DFT results

Crystal & Symmetry & Case & Functional & Remark & Result \\
\hline
Cd₃SiTe & Pmmm & - & LDA & doubtful & density of states N(E) averaged over approximately EF ± 0.2 eV 0.289 states/eV per atom \\
AgCuAl4 & I422 & - & LDA & - & density of states N(E) averaged over approximately EF ± 0.2 eV 0.349 states/eV per atom \\
Mn₂IrCoGe₂ & P6̄m2 & +1% biaxial strain in the (0001) plane & PBEsol & - & density of states N(E) averaged over approximately EF ± 0.2 eV 0.718 states/eV per atom; spin polarization near EF -3.81 %; maximum local spin moment 2.700 μ_B; elastic strain energy 3.732 meV per atom; mean biaxial stress (tension positive) 4.368 GPa \\
Sr2CeWS6 & P4/mmm & at 8 GPa & PBEsol & doubtful & density of states N(E) averaged over approximately EF ± 0.2 eV 0.387 states/eV per atom; maximum local spin moment 0.000 μ_B \\
In₇Ga & Cmmm & +1.5% uniaxial strain along [100] & PBEsol & - & density of states N(E) averaged over approximately EF ± 0.2 eV 0.461 states/eV per atom \\
Sr₄AuInN₂ & Amm2 & +3.6% uniaxial strain along [100] & PBE & - & density of states N(E) averaged over approximately EF ± 0.2 eV 0.258 states/eV per atom; elastic strain energy 6.872 meV per atom; σ (uniaxial, tension positive) 2.407 GPa \\
Au₆InSn & Pmm2 & on the lattice of Cu6InSn & r²SCAN & doubtful & density of states N(E) averaged over approximately EF ± 0.2 eV 0.281 states/eV per atom \\
ZrNbO₄ & P4̄m2 & - & optB88-vdW & - & density of states N(E) averaged over approximately EF ± 0.2 eV 0.660 states/eV per atom \\